Simulation summary

compound & method & minimum distance across the interface d$_{min}$ [Å] & interface dipole [eV] \\
\hline
chromium monoboride (021)/calcium carbonate (10-14) stack & r2SCAN+rVV10 & 1.50 & 1.44 \\
tantalum disulfide (0001)/cadmium silicon arsenide (110) stack & r2SCAN+rVV10 & 2.35 & 1.22 \\
Fm-3m TiN(100) on Pnma YAlO3(001) & r2SCAN+rVV10 & 2.02 & -0.22 \\
YPd$_3$ (110)/calcium magnesium nitride (10-11) stack & r2SCAN+rVV10 & 2.16 & 2.00 \\
Sb$_2$Te (0001)/tin disulfide (0001) stack & r2SCAN+rVV10 & 3.56 & -1.15 \\
MnIr (112)/NiSi$_3$P$_4$ (101) stack & r2SCAN+rVV10 & 2.22 & -1.11 \\
P63/mmc Zr3Al3C5(0001) on Pm-3m KMgF3(100) & r2SCAN+rVV10 & 1.89 & 1.68 \\
SrHg (100)/lanthanum fluorosulfide (001) stack & r2SCAN+rVV10 & 3.17 & -1.17 \\
lanthanum bismuthide (100)/yttrium oxyorthogermanate (10-1) stack & r2SCAN+rVV10 & 2.39 & 0.44 \\
hafnium tritelluride (001)/xenon tetrafluoride (10-2) stack & r2SCAN+rVV10 & 3.33 & -0.63 \\
cobalt monogermanide (100)/magnesium tungstate (110) stack & r2SCAN+rVV10 & 1.92 & 0.20 \\
tin (100)/hexagonal cadmium sulfide (11-20) stack & r2SCAN+rVV10 & 2.65 & -0.61 \\